Computed values

compound; symmetry; case; theory; remark; result
TiNbSi₄ (titanium niobium silicide); C2/m, #12; -; r²SCAN; -; electronic density of states near the Fermi level (within about 0.4 eV) 0.386 states/eV per atom
GaB₄As₃PSb; P1, #1; +1% biaxial strain in the (100) plane; r²SCAN; doubtful; me* 0.30 m_e
Si₂C₃; R3m, #160; at 6 GPa; r²SCAN+rVV10; doubtful: the cells may differ in a second way, such as a distortion that only some of them made, so their differences needn't come from the stated change; average volume per atom 9 A^3/atom
CaRuO₄ (calcium ruthenium oxide); I4₁/a, #88; -; HSE06; "not the ground state; doubtful: it includes the strain energy of another functional's geometry"; formation energy from the elements -1.6 eV/atom
Sc₄Si₃GeO₁₄; R3̄m, #166; -; r²SCAN; -; formation energy from the elements -3.3 eV/atom
V₃C₂ (vanadium carbide); Cmcm, #63; -; GGA-PBEsol; without LO-TO splitting; highest Γ-point phonon frequency 801 cm⁻¹
SrRhCoSnSi; Imm2, #44; -; GGA-PBEsol; -; average volume per atom 19 A^3/atom
PbSiP₂; I4̄2d, #122; -; rSCAN; doubtful: the gap is so narrow that the bands may be crossed or inverted; calculated direct gap Eg,dir 0.508 eV